First-principles data

Task: estimate the HSE06 ΔSCF on r²SCAN geometries result for an O atom (neighbours Ga at 1.89 Å (which has 4 O), In at 2.05 Å (5 O), In at 2.09 Å (6 O); 3.39 Å from the defect) at interstitial H (charge -1; as H on metal; nearest metals Ga at 1.6 Å, Zn at 2.4 Å, Zn at 2.4 Å, Zn at 2.8 Å and In at 3.0 Å) in reduced-density amorphous InGaZnO4 (ρ = 5.24 g cm⁻³) (remark: not checked against measurements; a learned potential made the glass; usually not the lowest form at this charge; without the cell's charged background, about 0.2 eV higher per unit of positive charge).
Answer: O 1s XPS binding energy shift vs. the mean over O atoms in the defect-free film -0.54 eV

Q: What does optB88-vdW//rev-vdW-DF2 give for the reaction Ti(CH3CH(CH2)O)(CH3CH(CH3)O)* → Ti(CH3CH(CH3)O)* + CH3CH(CH2)O* on Si/Ti-terminated C54-TiSi2(131) (axes a < b < c) (remark: this method puts whole depositions too far uphill)?
A: The ΔEr (each adsorbed species calculated separately) is 0.93 eV.